First-principles data

Task: estimate the DFT (r2SCAN) result for Fe2Si (diiron silicide) (Pnma, no. 62).
Answer: magnetization 1.53 T and DOS spin polarization at EF -42 %